Calculated properties

With PW91, we obtain for neutral interstitial O (O(i)) in Hf2CSn MAX phase (relative to the pure elements, supercell of 32 atoms) (remark: doubtful: it includes the strain energy of another functional's geometry) a defect formation energy of -2.38 eV. With DFT (PBE), we obtain for the (11-20) surface of rhombohedral AlBiO3 (8.1 Å thick layer) an electron affinity of 2.41 eV.